titanium aluminum oxide (TiAlO3) (R-3, No. 148), (11-20) slab, film thickness 7.4 Å
functional: PBE
avg. NN distance rNN: 1.859 Å
slab thickness between the outermost nuclei: 6.650 Å
shortest interatomic distance: 1.793 Å

palladium phosphide (PdP2) (C2/c, No. 15), (100) slab, film thickness 5.9 Å
functional: r²SCAN
avg. NN distance rNN: 2.223 Å
slab thickness between the outermost nuclei: 2.982 Å
shortest interatomic distance: 2.193 Å

tantalum boride (Ta2B) (Pbcn, No. 60), (001) slab, film thickness 8.4 Å
functional: PBEsol
avg. NN distance rNN: 2.211 Å
slab thickness between the outermost nuclei: 6.655 Å
shortest interatomic distance: 2.200 Å

indium gallium aluminum arsenide (InGaAlAs3) (P63mc, No. 186), (10-10) slab, film thickness 7.1 Å
functional: r²SCAN
avg. NN distance rNN: 2.457 Å
slab thickness between the outermost nuclei: 5.497 Å
shortest interatomic distance: 2.364 Å

Fe (Fm-3m, No. 225), (001) slab, film thickness 7.3 Å
functional: PBEsol
avg. NN distance rNN: 2.376 Å
slab thickness between the outermost nuclei: 5.247 Å
shortest interatomic distance: 2.345 Å

SrLa, (11-20) film, about 8 Å thick, with Ba for the outermost Sr
functional: PBEsol
avg. NN distance rNN: 3.586 Å
z_max − z_min of the atomic positions: 6.757 Å
nearest-neighbor distance between a substituted site and the rest of the film: 4.006 Å

tin germanide (SnGe) (Fmmm, No. 69), (100) slab, film thickness 11.0 Å
functional: PBE
avg. NN distance rNN: 2.748 Å
slab thickness between the outermost nuclei: 8.642 Å
shortest interatomic distance: 2.596 Å

LiSiNO (Pca21, No. 29), (100) slab, film thickness 13.0 Å
functional: PBEsol
avg. NN distance rNN: 1.701 Å
slab thickness between the outermost nuclei: 11.44 Å
shortest interatomic distance: 1.581 Å

TiSnTaS6 (R3), sheet, 2 layers
functional: r2SCAN+D3(BJ)
avg. NN distance rNN: 2.430 Å
z_max − z_min of the atomic positions: 8.609 Å
mean layer spacing: 5.785 Å

thallium gallium selenide (TlGaSe2) (I4/mcm, No. 140), (100) slab, film thickness 11.7 Å
functional: LDA
avg. NN distance rNN: 2.602 Å
slab thickness between the outermost nuclei: 10.31 Å
shortest interatomic distance: 2.390 Å

molybdenum silicide (MoSi2), film with its surfaces parallel to the (001) planes, thickness ≈ 8 Å, Ge substituted for the outermost Si
functional: PBEsol
avg. NN distance rNN: 2.597 Å
z_max − z_min of the atomic positions: 6.622 Å
nearest-neighbor distance between a substituted site and the rest of the film: 2.651 Å

L10 NiFe (P4/mmm, No. 123), (110) slab, film thickness 8.7 Å
functional: PBEsol
avg. NN distance rNN: 2.440 Å
slab thickness between the outermost nuclei: 6.972 Å
shortest interatomic distance: 2.423 Å

MnP-type IrSi, (001) slab, film thickness 9.4 Å
functional: PBEsol
avg. NN distance rNN: 2.385 Å
slab thickness between the outermost nuclei: 8.258 Å
shortest interatomic distance: 2.373 Å

Pt-Au-Sn compound PtAuSn8 (C222, No. 21), (010) slab, film thickness 5.9 Å
functional: PBE
avg. NN distance rNN: 2.806 Å
slab thickness between the outermost nuclei: 2.786 Å
shortest interatomic distance: 2.795 Å

Janus SnSSe (P3m1, No. 156), 2D sheet, N = 5 layers
functional: PBE+D3(BJ)
avg. NN distance rNN: 2.639 Å
z_max − z_min of the atomic positions: 26.77 Å
mean layer spacing: 5.925 Å

zinc fluoride (ZnF2), film with its surfaces parallel to the (001) planes, thickness ≈ 8 Å, Cd substituted for the outermost Zn
functional: PBEsol
avg. NN distance rNN: 2.013 Å
z_max − z_min of the atomic positions: 6.602 Å
nearest-neighbor distance between a substituted site and the rest of the film: 2.059 Å

platinum palladium silicide (PtPdSi2) (Pmn21, No. 31), (100) slab, film thickness 7.1 Å
functional: PBEsol
avg. NN distance rNN: 2.376 Å
slab thickness between the outermost nuclei: 5.260 Å
shortest interatomic distance: 2.342 Å

FeI2 (P-3m1), sheet, 3 layers
functional: rev-vdW-DF2
remark: not the ground state
avg. NN distance rNN: 2.803 Å
z_max − z_min of the atomic positions: 16.69 Å
mean layer spacing: 6.724 Å

WC-type NbN, (11-20) slab, film thickness 5.9 Å
functional: PBE
avg. NN distance rNN: 2.115 Å
slab thickness between the outermost nuclei: 4.224 Å
shortest interatomic distance: 2.053 Å

WMoS3Se (Cm, No. 8), 2D sheet, N = 2 layers
functional: PBE+D3(BJ)
avg. NN distance rNN: 2.422 Å
z_max − z_min of the atomic positions: 9.467 Å
mean layer spacing: 6.170 Å

α-NaS, (10-10) slab, film thickness 17.5 Å
functional: PBEsol
avg. NN distance rNN: 2.471 Å
slab thickness between the outermost nuclei: 15.39 Å
shortest interatomic distance: 2.129 Å

CsBrF6 (R-3, No. 148), (11-20) slab, film thickness 8.0 Å
functional: PBEsol
avg. NN distance rNN: 2.028 Å
slab thickness between the outermost nuclei: 7.019 Å
shortest interatomic distance: 1.852 Å

rubidium carbide (RbC8) (P6/mmm, No. 191), (10-10) slab, film thickness 4.3 Å
functional: PBE
avg. NN distance rNN: 1.485 Å
slab thickness between the outermost nuclei: 3.529 Å
shortest interatomic distance: 1.243 Å

Li2O (Fm-3m), (111) surface, 21.4 Å film
functional: PBE
avg. NN distance rNN: 2.001 Å
slab thickness between the outermost nuclei: 19.99 Å
shortest interatomic distance: 1.988 Å

Co-Pt-Al compound CoPt2Al2 (Imm2, No. 44), (010) slab, film thickness 7.4 Å
functional: PBE
avg. NN distance rNN: 2.448 Å
slab thickness between the outermost nuclei: 6.001 Å
shortest interatomic distance: 2.382 Å

scandium aluminum oxide (ScAlO3) (R-3, No. 148), (11-20) slab, film thickness 5.0 Å
functional: r²SCAN
avg. NN distance rNN: 1.864 Å
slab thickness between the outermost nuclei: 4.232 Å
shortest interatomic distance: 1.777 Å

zirconium ruthenium silicide (ZrRuSi2) (Pmc21, No. 26), (010) slab, film thickness 14.1 Å
functional: PBEsol
avg. NN distance rNN: 2.493 Å
slab thickness between the outermost nuclei: 13.03 Å
shortest interatomic distance: 2.414 Å

lanthanum iridium arsenide (LaIr2As2) (P4/nmm, No. 129), (100) slab, film thickness 8.7 Å
functional: PBE
avg. NN distance rNN: 2.592 Å
slab thickness between the outermost nuclei: 7.045 Å
shortest interatomic distance: 2.434 Å

indium fluoride (InF3) (R-3c, No. 167), (11-20) slab, film thickness 10.8 Å
functional: PBEsol
avg. NN distance rNN: 2.038 Å
slab thickness between the outermost nuclei: 10.97 Å
shortest interatomic distance: 1.927 Å

Mn-Al compound Mn3Al (Fm-3m, No. 225), (110) slab, film thickness 4.0 Å
functional: PBE
remark: not the ground state; doubtful
avg. NN distance rNN: 2.379 Å
slab thickness between the outermost nuclei: 2.782 Å
shortest interatomic distance: 2.325 Å

tantalum niobium carbide (Ta2NbC3) (P-3m1, No. 164), (10-10) slab, film thickness 11.0 Å
functional: PBE
avg. NN distance rNN: 2.126 Å
slab thickness between the outermost nuclei: 9.746 Å
shortest interatomic distance: 2.020 Å

In2Ga2Se3Te (Pm, No. 6), 2D sheet, N = 2 layers
functional: PBE+D3(BJ)
avg. NN distance rNN: 2.547 Å
z_max − z_min of the atomic positions: 13.65 Å
mean layer spacing: 8.311 Å